DFT results

When a surface O atom (bonded to 3 La, and to Hf of the adsorbate; 0.5 Å above the adsorbate-free surface's top heavy atom) beside the adsorbed product of the step Hf(NMe2)4 → Hf(NMe2)3* + NMe2* on bare (0001)-oriented slab of hexagonal La2O3 (adsorbate coverage of 0.83 per nm²) is calculated with HSE06 ΔSCF on r2SCAN+rVV10 geometries (remark: its lab check passed, but had no case like this; the product may have lower forms; a little less sure, as it converged slowly), the O 1s binding energy (referenced to the vacuum level of the adsorbate-free surface, calibrated to one measured line) is 533.37 eV.